Calculated properties

According to DFT (LDA), Al3In3SbP2As3 (space group P31m, No. 157) (remark: doubtful: it includes the strain energy of another functional's geometry) has a formation energy referenced to the P3m1 phases of InAlPAs and InAlSbAs of -9.612 meV per atom.